Computed values

According to HSE06, tetragonal MoB (r2SCAN lattice parameters and atomic positions) has a ballistic conductance per unit area across the (001) plane of 0.575 ×10¹⁵ S/m², a ballistic conductance per unit area across the (100) plane of 0.770 ×10¹⁵ S/m², a ballistic conductance per unit area across the (110) plane of 0.755 ×10¹⁵ S/m², a ballistic conductance per unit area across the (101) plane of 0.768 ×10¹⁵ S/m² and a ballistic conductance per unit area across the (111) plane of 0.752 ×10¹⁵ S/m².

According to r²SCAN with semicore states, an In atom (bonded to 5 O at 2.07 to 2.34 Å) in amorphous InGaZnO4 quenched at 3 K/ps (defect-free, melt-quenched sample 4) (remark: such values missed their lab check, which had only other elements; a learned potential made the glass) has a quadrupole coupling constant C_Q of ¹¹⁵In of 271 MHz.

According to LAK on r²SCAN geometries, an O atom (bonded to 4 Zn; 3.19 Å from the defect) at interstitial H (charge +1; as a hydroxyl; nearest metals Zn at 2.5 Å, Zn at 2.7 Å, Zn at 2.8 Å, Ga at 2.8 Å and Ga at 3.1 Å) in gallium zinc oxide (amorphous, 1 Ga per 2 Zn) (remark: such values missed their lab check; a learned potential made the glass; includes a lasting rearrangement of the glass) has a ¹⁷O quadrupolar coupling constant C_Q of 2.50 MHz.

At the rev-vdW-DF2//r²SCAN+rVV10 level, the ligand transfer O* + CCl4 → O-CCl3* + Cl*, which hands Cl to a top Al atom (originally bonded to 3 O) on clean a-Al2O3 (1.11 nm² surface cell) (remark: not checked against measurements; one patch of a glass that a learned potential made) shows a pre-reaction adsorption energy, negative for a bound state of -0.57 eV and a reaction energy from the separated reactants to the product of -2.19 eV.

At the transition-state theory on ωB97M-V//r²SCAN+rVV10 level, H2 adsorbed on amorphous MoO3 with 4.1 × 10¹⁴ OH/cm² (model of Mo native oxide) (1.46 nm² slab cell, gas phase at 10 Pa) (remark: not checked against measurements; one patch of a glass that a learned potential made) shows a log10 of the equilibrium site occupancy (fraction of sites) by the intact molecule at 250 °C, neglecting reactions of -7.9.

At the r²SCAN+rVV10 level, a rutile-type TiO2–GeO2 superlattice with (001) interfaces (C2/m symmetry, alternating blocks of 5 and 1 cation planes, mechanically free) (remark: not checked against measurements) shows an average Ti–ligand bond length of 1.950 Å, a length of the shortest bond to any titanium atom of 1.896 Å, a Ti-site ECoN of 5.9, a maximum displacement d_max of Ti from its ideal site of 0.09 Å, an average Ge–ligand bond length of 1.901 Å and a length of the shortest bond to any germanium atom of 1.886 Å.

At the r²SCAN on r²SCAN+rVV10 geometries level, a Cl atom (bonded to In of the surface) of reacted HCl (split into Cl (on In) and H (on P)) on bare InP(110) (coverage 0.68 per nm²) (remark: other products may be lower) shows a ground-state Bader charge of Cl of -0.67 e, a Cl Bader charge (core-hole state, incl. hole charge) of 0.04 e and a number of electrons gained by the adsorbate on core-hole formation from Bader analysis, which overestimates the charge transfer of 0.29.

At the r²SCAN+rVV10 level, the reaction N-H* + Ru(tmm)(CO)3 → N-Ru(CO)3(tmm·H)* (Ru(tmm)(CO)3 = tricarbonyl(trimethylenemethane)ruthenium) at a full inhibitor layer of HCOOH (bound by HCOOH + NH2* → CHO2* + NH3; 4.3 per nm²) on amorphous Si3N4, surface groups: 4.3 NH2/nm² + 4.3 NH/nm² (1.16 nm² supercell) (remark: not checked against measurements; from a constrained structure, not a true saddle; its edge-sharing tetrahedra may be unusually reactive; one patch of a glass that a learned potential made; the slab has a lower form; the true top may be higher) shows a ΔE‡ relative to the separated reactants of 0.83 eV, an energy barrier with respect to the adsorbed state of 1.45 eV and a transition-state destabilization by the inhibitor (positive if raised), inhibited minus uninhibited surface at their respective best sites of 0.45 eV.

According to CCSD(T)//ωB97X-D3(BJ), SiH2I2 + SiCl2 → SiH2ISiCl2I (insertion, gas phase) (remark: the same calculation in ωB97M-V missed its lab check on activation energies; its basis overbinds saddles with such heavy atoms, so the barrier is probably too low) has an enthalpy of the singlet transition state relative to the separated reactants at 298 K of 33.9 kJ/mol.

According to DD-r²SCAN, substitutional nitrogen on the oxygen site paired with substitutional fluorine on the oxygen site in bixbyite In2O3 (lowest-energy configuration for each charge state) (remark: not checked against measurements) has a P_min (q = 0), lowest principal value of the elastic dipole tensor Pij (P > 0 for expansion) of 3.5 eV, a middle principal value of the elastic dipole tensor Pij at q = 0 (positive = expands the crystal) of 4.7 eV and a maximum eigenvalue of the elastic dipole tensor Pij for q = 0 (positive = expansive) of 5.5 eV.

According to harmonic transition-state theory on r²SCAN+rVV10//rev-vdW-DF2, the reaction Al(dmap)* → Al* + dmap* on Al-terminated θ-CuAl2(001) (dmap: 1-dimethylamino-2-propoxide) (remark: the same calculation in rev-vdW-DF2 missed its lab check on barriers; DFT didn't follow the whole path) has a base-10 logarithm of the forward reaction rate constant in s⁻¹ at 200 °C of 1.2, a base-10 logarithm of the forward reaction rate constant in s⁻¹ at 300 °C of 3.2, a base-10 logarithm of the forward reaction rate constant in s⁻¹ at 400 °C of 4.6 and a log10 of the reverse rate constant in s⁻¹ at 300 °C, per site at unit coverages of 0.5.

According to ωB97M(2)//PBE0-D3(BJ), the gas-phase reaction Ba(dmap)2 + H2O → Ba(OH)(dmap) + Hdmap (dmap: 1-dimethylamino-2-propoxo) (remark: not checked against measurements) has a molar enthalpy of reaction, Δ_rH_m, at 298 K of 42.1 kJ/mol.